Formula  Case  Method  Remark  Integrated IR absorption intensity per cell, polarised along the surface normal [km/mol]
(101) surface of α-cristobalite SiO2 with 4.9 Q³ silanols/nm²  band of the bend of OH bonded to Hf and Zr (the highest in wavenumber of 3 such; one mode per cell) at the reacting site after the step Zr-O-H* + HfCl4 → Zr-O-HfCl3* + HCl (earlier: ZrCl4 binds at O-H and loses Cl as HCl, then H2O replaces the grafted group's Cl with OH, releasing HCl (three times)), A_cell = 1.6 nm²  r²SCAN+rVV10  not checked against measurements; the product may have lower forms  29